GaAs (space group F-43m) doped with 6.9×10²⁰ cm⁻³ Hg occupying 3.12% of the Ga sublattice, periodic array of neutral dopants, at the undoped r2SCAN lattice, no spin-orbit coupling
functional: r²SCAN
remark: the same calculation in HSE06 missed its lab check
computed bandgap shift upon doping, measured between the host-like band edges: -0.106 eV

diamond:Sn (Fd-3m host, 0.781% Sn occupancy of the C sites, 1.4×10²¹ dopants per cm³), periodic array of neutral dopants, at the undoped r2SCAN lattice, no spin-orbit coupling
functional: HSE06 on r²SCAN geometries
remark: this method missed its lab check
computed bandgap shift upon doping, measured between the host-like band edges: -0.433 eV

P63mc phase of GaN incorporating 1.2×10²¹ Ti atoms per cm³ in place of 2.78% of its Ga atoms, periodic array of neutral dopants, at the undoped r2SCAN lattice, site symmetry m, no spin-orbit coupling
functional: LAK on r²SCAN geometries
remark: the same calculation in HSE06 missed its lab check; another form is close in energy, and other methods may prefer it; dopant states pin the Fermi level, so the carrier count is an estimate
computed bandgap shift upon doping, measured between the host-like band edges: 0.111 eV

α-Ga₂O₃ (R-3c) with a 4.17% H fraction on the O sublattice (2.6×10²¹ cm⁻³), periodic array of neutral dopants, at the undoped r2SCAN lattice, no spin-orbit coupling
functional: HSE06 on r²SCAN geometries
remark: not checked against measurements; its carriers are neither clearly free nor bound
computed bandgap shift upon doping, measured between the host-like band edges: 0.262 eV

rutile GeO2 (P42/mnm) with Zr on 6.25% of the Ge sites (2.2×10²¹ cm⁻³), periodic array of neutral dopants, at the undoped r2SCAN lattice, no spin-orbit coupling
functional: r²SCAN
remark: the same calculation in HSE06 missed its lab check
computed bandgap shift upon doping, measured between the host-like band edges: 0.339 eV

SnO2 (P42/mnm) with Br on 1.04% of the O sites (5.7×10²⁰ cm⁻³), periodic array of neutral dopants, at the undoped r2SCAN lattice, site symmetry mm2, no spin-orbit coupling
functional: LAK on r²SCAN geometries
remark: the same calculation in HSE06 missed its lab check; another form is close in energy, and other methods may prefer it
computed bandgap shift upon doping, measured between the host-like band edges: -0.007 eV

InGaZnO₄ (R3m) with [Lu_In] = 7.7×10²⁰ cm⁻³ (6.25% of all In sites), crystal with Ga and Zn in separate layers, periodic array of neutral dopants, at the undoped r2SCAN lattice, no spin-orbit coupling
functional: LAK on r²SCAN geometries
remark: the same calculation in HSE06 missed its lab check
computed bandgap shift upon doping, measured between the host-like band edges: 0.070 eV

GaAs (space group F-43m) doped with 3.4×10²⁰ cm⁻³ Tl occupying 1.56% of the Ga sublattice, periodic array of neutral dopants, at the undoped r2SCAN lattice, no spin-orbit coupling
functional: r²SCAN
remark: the same calculation in HSE06 missed its lab check
computed bandgap shift upon doping, measured between the host-like band edges: -0.021 eV

Si3Ge (P-4m2) with C on 0.521% of the Si sites (1.9×10²⁰ cm⁻³), ordered alloy, periodic array of neutral dopants, site beside 4 Si, at the undoped r2SCAN lattice, site symmetry -42m, no spin-orbit coupling
functional: r²SCAN
remark: the same calculation in HSE06 missed its lab check; another form is close in energy, and other methods may prefer it
computed bandgap shift upon doping, measured between the host-like band edges: -0.006 eV

Zn2SnO4 (P4122) with Si on 6.25% of the Sn sites (7.7×10²⁰ cm⁻³), periodic array of neutral dopants, at the undoped r2SCAN lattice, no spin-orbit coupling
functional: TASK on r²SCAN geometries
remark: the same calculation in HSE06 missed its lab check; other states lie between the host-like edges
computed bandgap shift upon doping, measured between the host-like band edges: 0.007 eV

GaSb (space group F-43m) doped with 5.5×10²⁰ cm⁻³ Zn occupying 3.12% of the Ga sublattice, periodic array of neutral dopants, at the undoped r2SCAN+rVV10 lattice, no spin-orbit coupling
functional: TASK on r²SCAN geometries
remark: the same calculation in HSE06 missed its lab check
computed bandgap shift upon doping, measured between the host-like band edges: 0.004 eV

P-4m2 Si₃Ge with 1.9×10²⁰ In atoms/cm³ occupying 0.521% of the Si positions, ordered alloy, periodic array of neutral dopants, site beside 2 Si and 2 Ge, at the undoped r2SCAN lattice, site symmetry mm2, no spin-orbit coupling
functional: r²SCAN
remark: the same calculation in HSE06 missed its lab check; another form is close in energy, and other methods may prefer it
computed bandgap shift upon doping, measured between the host-like band edges: -0.059 eV